First-principles data

Within r2SCAN+rVV10, barium monoferrite (P6_322) is found to have a formation energy from the elements of -2.18 eV/atom.
Within r²SCAN, La2YZr2Si4 (Pc) is found to have a V/N of 22.9 Å³ per atom.
Rb2SrSbI (P4/nmm) was studied in optB86b-vdW, where its formation energy from the elements equals -1.07 eV/atom.
Na5Cu3O6 (C2) was studied in r²SCAN, where its maximum magnetic moment on an individual atom equals 0.57 μB, its saturation magnetisation μ_0M_s equals 0.00 T and its min(E_non-FM) − EFM equals -2 meV per magnetic atom.